Computed values

FeNiSi (space group P63/mmc)
functional: PET-OMat-S (machine-learned potential)
G<sub>VRH</sub>: 61.63 GPa
VRH Young's modulus: 166.3 GPa
elastic stiffness c11: 289.8 GPa
elastic stiffness c12: 178.9 GPa
elastic stiffness c13: 101.7 GPa
elastic stiffness c33: 317.4 GPa

trigonal Sc<sub>2</sub>CI<sub>2</sub> (space group P-3m1)
functional: r2SCAN+D3(BJ)
G<sub>VRH</sub>: 26.47 GPa
VRH Young's modulus: 66.02 GPa
elastic stiffness c11: 146.1 GPa
elastic stiffness c12: 41.89 GPa
elastic stiffness c13: 8.38 GPa

tetragonal Si<sub>3</sub>Ge<sub>2</sub>Sn (space group I-4m2)
functional: PBEsol
G<sub>VRH</sub>: 46.76 GPa
VRH Young's modulus: 115.8 GPa
elastic stiffness c11: 143.1 GPa
elastic stiffness c12: 29.32 GPa
elastic stiffness c13: 49.99 GPa
elastic stiffness c33: 120.5 GPa

SnTiBr6 (space group C2/m), on the lattice of SnZrBr6
functional: PET-OMat-S+D3(BJ) (machine-learned potential)
G<sub>VRH</sub>: 7.44 GPa
VRH Young's modulus: 18.45 GPa
Poisson's ratio ν<sub>H</sub> in the Hill approximation: 0.240

cubic Ba<sub>2</sub>UNiO<sub>6</sub> (space group Fm-3m)
functional: r²SCAN
G<sub>VRH</sub>: 58.52 GPa
VRH Young's modulus: 152.0 GPa
largest local magnetic moment (spin contribution): 1.622 Bohr magnetons
Poisson's ratio ν<sub>H</sub> in the Hill approximation: 0.299
speed of sound (longitudinal, polycrystalline): 5.158 km/s
polycrystalline shear wave velocity: 2.763 km/s

Ir7Sb (space group Fm-3m)
functional: GFN1-xTB (tight binding)
G<sub>VRH</sub>: 131.0 GPa
VRH Young's modulus: 327.1 GPa
elastic stiffness c11: 362.9 GPa
elastic stiffness c12: 143.5 GPa
elastic stiffness c44: 147.5 GPa
Poisson's ratio ν<sub>H</sub> in the Hill approximation: 0.248

CeMnCuGe2 (space group I-4m2)
functional: MACE-MPA-0 (machine-learned potential)
G<sub>VRH</sub>: 50.33 GPa
VRH Young's modulus: 126.0 GPa
elastic stiffness c11: 139.5 GPa
elastic stiffness c12: 49.99 GPa
elastic stiffness c13: 61.83 GPa
elastic stiffness c33: 137.2 GPa

Sc2O3 (space group P63/mmc), on the lattice of Ga2O3
functional: MACE-MPA-0+D3(BJ) (machine-learned potential)
G<sub>VRH</sub>: 63.97 GPa
VRH Young's modulus: 179.4 GPa
elastic stiffness c11: 439.0 GPa
elastic stiffness c12: 365.9 GPa
elastic stiffness c13: 194.3 GPa
elastic stiffness c33: 413.0 GPa
lab value: unstrained Sc2O3 (Ia-3): Young's modulus 225 GPa (ceramic); unstrained Sc2O3 (cubic, Ia-3): shear modulus 90 GPa (293 K)

hexagonal Nb<sub>2</sub>RuAg<sub>3</sub> (space group P6<sub>3</sub>/mmc)
functional: PET-OMat-S (machine-learned potential)
G<sub>VRH</sub>: 40.36 GPa
VRH Young's modulus: 110.8 GPa
elastic stiffness c11: 229.1 GPa
elastic stiffness c12: 166.1 GPa
elastic stiffness c13: 85.67 GPa
elastic stiffness c33: 195.6 GPa

orthorhombic PdNi<sub>2</sub>B (space group Cmcm)
functional: MACE-MPA-0 (machine-learned potential)
G<sub>VRH</sub>: 68.69 GPa
VRH Young's modulus: 185.1 GPa
Poisson's ratio ν<sub>H</sub> in the Hill approximation: 0.347
speed of sound (longitudinal, polycrystalline): 5.656 km/s
polycrystalline shear wave velocity: 2.735 km/s
Debye temperature from elastic wave velocities: 416.5 K

LuSc5Se4O4 (space group P-1)
functional: MACE-MPA-0 (machine-learned potential)
G<sub>VRH</sub>: 25.00 GPa
VRH Young's modulus: 66.30 GPa
Poisson's ratio ν<sub>H</sub> in the Hill approximation: 0.326
speed of sound (longitudinal, polycrystalline): 4.226 km/s
polycrystalline shear wave velocity: 2.148 km/s
Debye temperature from elastic wave velocities: 278.4 K

Zr3Ni (space group Pm-3n)
functional: EAM (force field)
G<sub>VRH</sub>: 26.68 GPa
VRH Young's modulus: 73.74 GPa
elastic stiffness c11: 216.1 GPa
elastic stiffness c12: 48.19 GPa
elastic stiffness c44: 9.18 GPa
Poisson's ratio ν<sub>H</sub> in the Hill approximation: 0.382

LiUFe4As4 (space group Cmmm)
functional: PET-OMat-S (machine-learned potential)
G<sub>VRH</sub>: 50.96 GPa
VRH Young's modulus: 131.7 GPa
Poisson's ratio ν<sub>H</sub> in the Hill approximation: 0.293
speed of sound (longitudinal, polycrystalline): 4.593 km/s
polycrystalline shear wave velocity: 2.486 km/s
Debye temperature from elastic wave velocities: 331.5 K

CuAlBr4 (space group I-4), on the lattice of CuGaBr4
functional: PET-MAD-S 1.6 (machine-learned potential)
G<sub>VRH</sub>: 7.67 GPa
VRH Young's modulus: 18.64 GPa
elastic stiffness c11: 16.67 GPa
elastic stiffness c12: 3.74 GPa
elastic stiffness c13: 10.33 GPa
elastic stiffness c33: 22.56 GPa

Ru2PdNi3GeSi2 (space group Ama2)
functional: PET-OMat-S (machine-learned potential)
G<sub>VRH</sub>: 75.87 GPa
VRH Young's modulus: 202.8 GPa
highest Γ-point phonon frequency of the simulation cell: 395.9 cm^-1
energy per atom referenced to the Amm2-ordered phase with 67% unlike pairs: -2.210 meV atom⁻¹
Poisson's ratio ν<sub>H</sub> in the Hill approximation: 0.336
speed of sound (longitudinal, polycrystalline): 5.866 km/s

tetragonal PtCo<sub>2</sub>Ni<sub>9</sub> (space group P4/mmm), at 4 gigapascals
functional: MACE-MPA-0 (machine-learned potential)
G<sub>VRH</sub>: 108.8 GPa
VRH Young's modulus: 284.3 GPa
elastic stiffness c11: 342.9 GPa
elastic stiffness c12: 198.4 GPa
elastic stiffness c13: 197.7 GPa
elastic stiffness c33: 336.3 GPa